Computed values

According to r2SCAN+rVV10, NaPb2BiTe4 [P1] has a volume of 33.5 Å³/atom. At the PBE level, K$_3$ICl$_4$ [No. 164] shows a formation energy of -1.55 eV/atom. At the r2SCAN+rVV10 level, SbAsTe$_2$I$_2$ [No. 156] shows a static dielectric constant of 44.5. According to r2SCAN, SrAu$_2$O$_4$ [No. 88] has a bulk modulus of 109 GPa. At the PBEsol, Reuss's bound at 300 K level, CeCo6Ni6B6 [R-3m] shows a Reuss bulk modulus at 300 K by PBEsol of 228.1 GPa. According to r2SCAN, Ca$_4$N$_2$S [No. 227] has an energy above competing phases of 38 meV/atom. According to the Wannier-Mott model (on r2SCAN's masses and permittivity), CsLi2As [Pmmn] has a radius of the exciton by the Wannier-Mott model of 17.0 Å and a binding energy of the exciton by the Wannier-Mott model of 0.077 eV. According to an independent-particle absorption spectrum (r2SCAN+rVV10, shifted to HSE06's gap), BC$_2$N [No. 38] has a birefringence at 589 nm of 3.267 and a calculated height of the onset of absorption above the band gap of 0.27 eV. According to r2SCAN, Pb$_2$Sm$_2$O$_7$ [No. 227] has a shear modulus of 77 GPa and a Young's modulus of 198 GPa. At the r2SCAN level, Mg$_3$In$_2$N [No. 164] shows a volume of 19.6 Å³/atom. According to a calculation of effective masses (r2SCAN on HSE06's structure, without spin-orbit coupling), TaSbO4 [C2/c] has a mean hole mass in r2SCAN of 0.88 mₑ, a density-of-states mass of the electrons of 3.92 mₑ, an electron mass in the lightest direction of 1.61 mₑ, an electron mass in the heaviest direction of 2.79 mₑ, an electrons' distance to the next band at their edge of 0.50 eV and a density-of-states mass of the holes of 1.46 mₑ. At the r2SCAN level, indium(III) selenide [No. 44] (temperature: 300) shows a share of the heat-carrying phonons' scattering that is by four-phonon collisions at 300 K by the Boltzmann equation in r2SCAN of 30 % and a free path beyond which half of the heat is carried at 300 K by the Boltzmann equation in r2SCAN of 16.9 nm. At the r2SCAN level, CuPSe3 [R-3] shows a density of 4.80 g/cm³, an energy above competing phases of 17 meV/atom, a cohesive energy of 3.10 eV/atom and a states at Fermi level of 0.45 per eV per atom. According to r2SCAN+rVV10, Pb$_2$SnBr$_6$ [No. 139] has a calculated band gap of 2.63 eV. At the r2SCAN level, LiPd$_4$In$_3$ [No. 229] shows a volume of 16.6 Å³/atom. At the r2SCAN+rVV10 level, ZnB₂N₂ [R-3m] shows a volume of 10.6 Å³/atom.